Simulation summary

At the r2SCAN+rVV10 level, the Si(111) surface, reconstructed (2×2) with adatoms and rest atoms and initially bare, after adsorbing 5.9 HBr per square nanometre (cell area 1.53 nm²) (remark: a rebuilt layer, which a real surface needn't reach; from a provisional projection) shows an arithmetic mean of the Br-Si ICOHP over added Br atoms bonded to 1 Si of -6.23 eV and an average Br–Si ICOBI of added Br atoms coordinated to 1 Si of 0.91.
According to r2SCAN+rVV10 with HSE06 band edges, the point defect $\mathrm{Pd_{i}}$ in MgZnSe$_{2}$ (space group P-4m2) (ordered alloy, under the most favorable growth conditions for the defect, Δμ_Pd = -0.18 eV relative to the elemental phase) (remark: a lower state may be missing; the defect may not keep this charge in a larger cell; an unsure finite-size correction; not checked against measurements) has a ΔE$_{f}$(q = +3) with the Fermi energy at the VBM of 0.83 eV.
At the detailed balance with unit sticking on r2SCAN+rVV10//rev-vdW-DF2 level, IrCp(CO)2 adsorbed on Ir(100) (remark: the same calculation in rev-vdW-DF2 missed its lab check on binding energies; an adsorbate's ring lies on the surface, and has nearly left its metal) shows a log10 of the rate constant for desorption in s⁻¹ at 200 °C of -37.2, a log10 of the rate constant for desorption in s⁻¹ at 300 °C of -27.4 and a log10 of the rate constant for desorption in s⁻¹ at 400 °C of -20.5.
At the HSE06 on r2SCAN geometries level, a Ga atom (bonded to 4 O; 3.57 Å from the defect) at an O vacancy holding one H (charge -1; as H on metal; the missing O was bonded to 2 Ga and 1 Zn; nearest metals Ga at 1.4 Å, Ga at 2.0 Å, Zn at 2.0 Å, Ga at 3.3 Å and Ga at 3.5 Å) in a-GaZnO (Ga:Zn = 1:1) (remark: such values missed their lab check; a learned potential made the glass; metals trap two of the electrons; includes a lasting rearrangement of the glass) shows a ⁷¹Ga QCC (C_Q) of -9.7 MHz.
At the HSE06 ΔSCF level, a Si atom (bonded to 3 O at 1.66 to 1.70 Å and 1 Si at 2.39 Å; 1.5 Å from the defect's centre; 1.9 Å into the amorphous SiO2 from the interface) at an O vacancy (charge 0; 3.1 Å into the amorphous SiO2 from the interface) in a stack of SiO2 on 4H-SiC(11-20) (remark: atoms' shifts narrowly missed their lab check; one small model of the interface; the frozen core made Si's shifts 12% too large in test molecules; includes this model's interface dipole) shows a Si 2p CLS vs. the mean BE inside defect-free 4H-SiC of 1.40 eV.
At the RPBE ΔSCF on r2SCAN+rVV10 geometries level, a Si atom (bonded to O and 3 C) of intact adsorbed SiMe3(OMe) on bare, unpassivated (001) surface of the C54 polymorph of TiSi$_{2}$ (adsorption density 0.64 nm⁻²) (remark: not checked against measurements; the thin slab distorts; the surface is metastable, as it has a lower form; at best metastable, as a reacted form is lower; a bond of the surface opens; the hole is probably overscreened in this small cell) shows a core-level Si 2p3/2 binding-energy shift (relative to Si bonded to O and 3 C in gaseous SiMe3(OMe), after adding the adsorbate-free surface's work function) of -0.34 eV.
At the optB88-vdW on rev-vdW-DF2 geometries level, an ordered monolayer of the thiol C8H18S (R-SH → RS* + ½ H2, R = octyl) on bare Cu(110) (4.46 molecules per nm², 2 per cell) (remark: this kind of calculation missed its lab check; without the metal adatoms that real thiolates bind; such changes were mostly too negative; noisy by about 0.05 eV; a thicker slab binds a little more weakly) shows a coating-induced work function change of -0.64 eV.
According to harmonic transition-state theory on rev-vdW-DF2, SiCl$_{3}$* scission to SiCl$_{2}$* + Cl* over Ni-terminated δ-phase Ni$_{2}$Si (100) (lattice axes b < a < c) carrying 5.7 preadsorbed SiCl per nm² (A = 1.05 nm²) (remark: this method missed its lab check on clean surfaces' barriers; the layer rearranges into a higher form than its reference, and a lower one may exist) has a log10(k$_{1}$/s⁻¹), forward step, T = 200 °C of 11.6, a log10(k$_{1}$/s⁻¹), forward step, T = 300 °C of 11.8, a log10(k$_{1}$/s⁻¹), forward step, T = 400 °C of 11.9 and a log10 of the backward rate constant in site⁻¹ s⁻¹ at 300 °C and unit coverages of 7.4.
According to HSE06, the $\mathrm{V_{Mg}}$-$\mathrm{Sc_{Mg}}$ associate in MgO (charge +2, spin 3/2, about C2v symmetry, nucleus: O with 6 Mg at 2.09 to 2.13 Å, 5.12 Å from the atom with the most spin, mean of 2 alike) has a ¹⁷O hyperfine coupling (A$_{xx}$ + A$_{yy}$ + A$_{zz}$)/3 of -0.70 MHz, an anisotropic ¹⁷O hyperfine coupling constant b (A∥ = a + 2b) of -1.82 MHz, an eQV_zz/h at the ¹⁷O nucleus of -0.82 MHz, an EFG asymmetry parameter η of 0.30, a Voronoi atomic spin population ρ of 0.030 electrons and an integrated s spin density inside the atomic PAW sphere of 0.001 electrons.
According to rev-vdW-DF2, the reaction O2* → 2 O* on Rh(111) precovered with 1.9 (MeCp) per nm² (1.57 nm² cell) has a breaking O–O bond length in the transition state of 1.65 Å, a ν‡ (magnitude of the imaginary frequency, fixed slab) of 393 1/cm, a net atomic Bader charges summed over the adsorbate in the transition state of -0.97 e and a ZPE correction to E$_{a}$,fwd of -0.03 eV.
According to LDA, a parallel MgCl$_{2}$ (top)/PtSe$_{2}$ (bottom) bilayer along the AbC AbC → AbC BcA sliding path (stacking written from the bottom layer up, anion sites capitalized, lattice mismatch fully accommodated by strain) (remark: not checked against measurements) has an in-plane lattice constant of 3.636 Å, a change in the vacuum-to-vacuum electric potential difference, top minus bottom of -98.4 mV, an out-of-plane 2D switchable polarisation (magnitude of ΔP$_{z}$/2) of 0.436 pC/m, a sliding barrier out of AbC BcA stacking of 13.74 meV per unit cell, a sliding barrier per area (out of AbC BcA stacking) of 1.200 meV/Å² and a ΔE$_{slide}$ out of AbC AbC stacking of 9.79 meV per unit cell.
According to HSE06 on r2SCAN+rVV10 geometries, Ti-doped antipolar orthorhombic Pbca ZrO$_{2}$ with 12.5% of the cation sites occupied by Ti (epitaxial constraint: polar phase (111), biaxial strain -2%, orientation of lowest energy for this phase, 1 SQS, Zr$_{28}$Ti$_{4}$O$_{64}$) (remark: not checked against measurements) has a film energy relative to the polar orthorhombic phase (Pca2_1) film of -9.5 meV per formula unit.
According to DD-PBE0 on HSE06 geometries, the $\mathrm{O_{i}}$-$\mathrm{Hf_{In}}$ associate in bixbyite In$_{2}$O$_{3}$ (space group Ia-3) (charge 0, spin 1/2, on the In site with 6 O at a mean 2.19 Å, about C1 symmetry, nucleus: In with 6 O at 2.09 to 2.22 Å, 3.8 Å from the atom with the most spin) (remark: this charge is never the stable one; the isotropic part lacks core polarization) has an indium-115 isotropic HFC constant of -40.1 MHz and an anisotropic ¹¹⁵In hyperfine interaction constant b (A∥ = a + 2b) of 3.01 MHz.
At the LAK on r2SCAN geometries level, an In atom (with a share of the trapped electrons; neighbours O at 2.09, 2.17 and 2.23 Å; nearest metal Zn at 2.62 Å; 2.74 Å from the defect) at interstitial H (charge -1; as a hydroxyl; nearest metals Zn at 2.3 Å, Zn at 2.5 Å, Zn at 2.7 Å, In at 2.7 Å and In at 2.7 Å) in a-InZnO (In:Zn = 1:3) (remark: such values missed their lab check, which had only other elements; a learned potential made the glass; it may ionize in a larger cell; metals trap two of the electrons, and in HSE06 such forms are almost never as stable as charge +1) shows a C_Q(¹¹⁵In) of -278 MHz and an EFG asymmetry parameter η of 0.71.
At the HISS level, an O vacancy with added F near the interface of orthorhombic Hf$_{0.5}$Zr$_{0.5}$O$_{2}$(100) on amorphous SiO$_{2}$ (in orthorhombic Hf$_{0.5}$Zr$_{0.5}$O$_{2}$, 1.8 Å from interface 1) (remark: one site in one model; the defect moves or rebonds away from this site; not checked against measurements) shows a binding energy (positive if bound) relative to a free F atom (Fermi level at the VBM of orthorhombic Hf0.5Zr0.5O2) of 0.41 eV and a binding energy (positive if bound) relative to a free F atom (Fermi level at mid-gap of orthorhombic Hf0.5Zr0.5O2) of 3.63 eV.
According to HISS, Si on Y's site in cubic Y2O3 (space group Ia-3) (on the Y site with 6 O neighbours at a mean 2.28 Å, net spin 1 μB at charge +2 and 0 μB at charge +1) (remark: this method missed its lab check) has an E(+/2+) - E$_{VBM}$ of 1.23 eV and an E$_{CBM}$ - E(+/2+) of 5.19 eV.